DFT results

| Compound | Case | Method | Remark | s-projected atomic spin population (PAW sphere) [electrons] | p spin population ρp inside the atom's PAW sphere [electrons] |
|---|---|---|---|---|---|
| low-density amorphous structure of InGaZnO4 at 5.53 grams per cubic centimetre | O atom (neighbours Ga at 1.92 Å (which has 3 O), Zn at 1.99 Å (4 O), Zn at 2.13 Å (4 O), In at 2.25 Å (4 O); 2.93 Å from the defect) at an O vacancy holding one H (charge 0; as H on metal; the missing O was bonded to 2 In and 1 Ga; nearest metals Ga at 1.7 Å, In at 2.6 Å, Ga at 2.9 Å, Zn at 3.2 Å and Ga at 3.5 Å) | HSE06 on r2SCAN geometries | a learned potential made the glass; it may ionize in a larger cell; this form is never the stable one in HSE06 | 0.013 | 0.058 |